Calculated properties

Q: What does hybrid DFT (HSE06) give for vanadium-site Hf (Hf_V) in V6WSi (Pm-3, No. 200) (1 in 24)?
A: The density of electronic states g(E) within roughly 0.4 eV on either side of the Fermi level is 0.611 states/eV per atom.

Q: What does HSE06@PBE give for a sheet of W2S3Se (Cm) (1 layer)?
A: The computed band gap is 2.3 eV.

Task: estimate the PBEsol+DMFT result for the (11-20) face of Mn2ZnC (R-3m, No. 166) (4.2 Å film).
Answer: computed band gap 0.0 eV

Q: What does hybrid DFT (HSE06) give for the (100) surface of Pb4SnSe5 (C2/m) (12.4 Å film)?
A: The computed E_g (direct) is 1.206 eV.